According to r2SCAN, the copper germanide Cu3Ge in P63/mmc, hexagonal has a modulus of rigidity (G) of 49.2 GPa, a Young's modulus (Y) of 133 GPa, a Poisson's ratio (μ) of 0.35, a crystal density of 8.83 g/cm3, an incompressibility K of 145 GPa and an A^U of 0.00.